## diffusion of the Si vacancy in bulk MnP-type NiSi
RPBE results
remark: not checked against measurements
migration energy (E_m): 0.88 eV

## cobalt disilicide (CoSi2) (#225), Cu diffusion via vacancies, on Co's site, paired with a vacancy of Co, rich limits set by the pure elements or spontaneous vacancies, ignoring other compounds
optB86b-vdW on r2SCAN geometries results
remark: the same calculation in r2SCAN missed its lab check; an upper bound; diffusion in real samples may be far faster
Q with thermal equilibrium vacancies (Co-rich limit): 4.65 eV
Q with thermal equilibrium vacancies (Si-rich limit): 3.31 eV

## amorphous InGaZnO4 of low density (4.75 g/cm³), Ga atom (neighbours O at 1.85, 1.88 and 1.90 Å; H at 1.53 Å; nearest metal Ga at 2.97 Å; 1.53 Å from the defect) at interstitial H (charge -1; as H on metal; nearest metals Ga at 1.5 Å, In at 3.0 Å, Ga at 3.2 Å, Ga at 3.4 Å and Ga at 3.5 Å)
LAK ΔSCF on r2SCAN geometries results
remark: not checked against measurements; a learned potential made the glass; usually not the lowest form at this charge; without the cell's charged background, about 0.2 eV higher per unit of positive charge
XPS chemical shift ΔE_b of the Ga 2p level relative to its mean in the defect-free film: -0.36 eV

## Rh (Fm-3m), free-standing 0.66 nm thick (111) film, 3 atomic layers, with 8 Cl atoms/nm² adsorbed in an ordered layer on the top face, 300 K, current along [10-1]
PBEsol on rescaled r2SCAN geometries results
remark: not checked against measurements; the adsorbed atoms are so close that they probably repel and overlap
conductance per unit width in the ballistic limit: 13.5 G₀/nm
G_ballistic/A: 1.60 ×10¹⁵ S/m²
ballistic G/A as a fraction of the bulk value: 0.687
σ/σ_bulk (same constant τ): 0.443
ballistic conductance relative to the clean film along the same crystal direction: 0.756